{"compound": "BaGa2Al4", "space_group": "Cmmm, orthorhombic", "system": "(100) surface, 9.0 Å film", "method": "GGA-PBEsol", "vacuum work function [eV]": 3.57}
{"compound": "LaPtGe3", "space_group": "P2/m, monoclinic", "system": "(100) surface, 12.7 Å film", "method": "OFR2", "vacuum work function [eV]": 4.03}
{"compound": "Ni2CuIn2", "system": "slab model of the (11-20) surface, about 8 Å thick (on the ordered crystal's own axes), with Al for the outermost In", "method": "GGA-PBEsol", "vacuum work function [eV]": 4.53}
{"compound": "CoNiCu3", "space_group": "R3m, rhombohedral", "system": "(11-20) surface, 7.4 Å film", "method": "SOGGA", "vacuum work function [eV]": 4.38}
{"compound": "Ni5GaSe2", "system": "neutral Se monovacancy (V_Se) in a sheet, 32-atom cell", "method": "GGA-PBEsol", "remark": "doubtful", "vacuum work function [eV]": 4.93}
{"compound": "Mg4Zr5", "space_group": "I4/mmm", "system": "(100) surface, 9.4 Å film", "method": "HSE06", "vacuum work function [eV]": 3.32}
{"compound": "Y5RuAg4", "system": "slab model of the (101) surface, about 10 Å thick (on the ordered crystal's own axes), with Cu for the outermost Ag", "method": "HSE06", "vacuum work function [eV]": 3.46}
{"compound": "Ba6Mg2In", "space_group": "Fmmm, orthorhombic", "system": "(110) surface, 11.2 Å film", "method": "vdW-DF3-opt1", "vacuum work function [eV]": 2.62}
{"compound": "NbRhNi", "space_group": "Amm2", "system": "(010) surface, 5.4 Å film", "method": "GGA-PBEsol", "remark": "doubtful: the cell's symmetry or starting geometry may have kept it from a lower structure", "vacuum work function [eV]": 4.49}
{"compound": "YNiCuSi2", "space_group": "I-4m2", "system": "(100) surface, 11.8 Å film", "method": "r2SCAN+rVV10", "vacuum work function [eV]": 4.35}
{"compound": "Ni2HfGe2", "space_group": "P4/nmm, tetragonal", "system": "(100) surface, 5.6 Å film", "method": "r2SCAN+rVV10", "vacuum work function [eV]": 4.45}
{"compound": "Ti4Ru", "space_group": "R-3m", "system": "(10-10) surface, 6.4 Å film", "method": "HSE03", "vacuum work function [eV]": 3.44}